{"formula": "SiHI₂ on Co/Si-terminated CoSi(100)", "xc": "rev-vdW-DF2", "shortest I–Co bond length between adsorbate and surface [angstrom]": 2.63, "shortest I–Si bond length between adsorbate and surface [angstrom]": 3.13, "shortest Si–Co bond length between adsorbate and surface [angstrom]": 2.24, "minimum Si-Si bond length between adsorbate and surface [angstrom]": 2.70, "shortest H–Co bond length between adsorbate and surface [angstrom]": 1.59, "longest I-Si bond length in the adsorbate [angstrom]": 2.75}
{"formula": "SiI₄ adsorbed on the clean Si-Co-Si-terminated CoSi₂(111) surface", "case": "adsorbed as the whole molecule, 0.91 per square nanometre", "xc": "rev-vdW-DF2", "remark": "at best metastable, as a reacted form is lower in r2SCAN+rVV10", "shortest bond from adsorbate I to surface Co [angstrom]": 2.72}